1. Ca2N/1L HfS2 junction: r2SCAN+rVV10 with HSE06 band edges (remark: the sheet didn't stay whole; this method failed a lab check: a barrier's change between two contacts, against spectra) Schottky barrier Φ_n 0.171 eV, Schottky barrier Φ_p 1.88 eV